First-principles data

According to HSEsol, the (110) surface of BaAs2Te2Se6 in P-1 (4.3 Å film) has a calculated smallest direct gap of 1.809 eV.